crystal; space group; system; method; remark; result
BaVCoP2; I-4m2; pressurized to 1.5 GPa; r²SCAN; -; "density of electronic states g(E) within roughly 0.2 eV on either side of the Fermi level 0.574 states/eV per atom; spin polarisation in the vicinity of the Fermi level -34.70 %; maximum site-projected spin moment 1.302 μ_B"
C16H22O8; P-1; pressurized to 3 GPa; rVV10; doubtful: two programs disagree under rVV10; harmonic mean of the directional hole effective masses 2.058 m_0
TiVS2; P312; -; r²SCAN; -; volume 14.1 A^3/atom
ZrRuCoAl; F-43m; -; r²SCAN; -; incompressibility 193 GPa